Calculated properties

[HISS + transition-state theory with r2SCAN prefactors] V_O defect in amorphous In-Ga-Zn oxide, In/Ga/Zn = 5/1/3, average over samples (remark: a learned potential made the glass; not checked against measurements): log10 of the defect diffusion coefficient in cm²/s at 100 °C, with the Fermi level at the CBM and trapping at charge 0 = -21.7, log10 of the defect diffusion coefficient in cm²/s at 200 °C, with the Fermi level at the CBM and trapping at charge 0 = -17.4, log10 of the defect diffusion coefficient in cm²/s at 300 °C, with the Fermi level at the CBM and trapping at charge 0 = -14.6, log10 of the defect diffusion coefficient in cm²/s at 400 °C, with the Fermi level at the CBM and trapping at charge 0 = -12.6
[r2SCAN] amorphous phase of InGaZnO4 (270 K/ps quench), O atom (bonded to 2 In and 1 Zn; to 2 In and 2 Zn without the defect; 3.41 Å from the defect) at an O vacancy holding two H (charge +2; as one H on metal and a hydroxyl; the missing O was bonded to 1 In, 1 Ga and 2 Zn; nearest metals Ga at 1.8 Å, Zn at 2.1 Å, In at 2.3 Å, Zn at 2.5 Å and Zn at 3.3 Å) (remark: not checked against measurements; a learned potential made the glass; without the cell's charged background, about 0.2 eV higher per unit of positive charge; with the core hole its sign may differ): O 1s BE shift (initial state only) vs. mean O BE of the defect-free film = -0.55 eV, defect-induced initial-state shift in the O 1s binding energy of the same atom = 0.04 eV
[LDA] rutile TiO2 with 2 Ti replaced by Al and 1 oxygen vacancy in a supercell of 8 formula units, most stable configuration found, (110)-oriented film, -1% in-plane biaxial strain, Cm symmetry, axes of the ideal rutile cell, a ≤ b (remark: the same calculation in PBEsol on the r2SCAN+rVV10 structure missed its lab check): aa component of the electronic dielectric tensor = 5.56, high-frequency dielectric constant along b = 5.56, optical dielectric constant along the c axis = 6.46
[BEEF-vdW on rev-vdW-DF2 geometries] clean α-Al2O3(0001) surface, ordered monolayer of the thiol C11H24OS (R-SH → RS* + H*, R = 11-hydroxyundecyl, H* on a surface anion), surface density 5.11 molecules per nm², 1 in each cell (remark: this kind of calculation missed its lab check; such changes were mostly too negative): Φ_coated − Φ_uncoated (step in E_vac at zero band bending) = 1.04 eV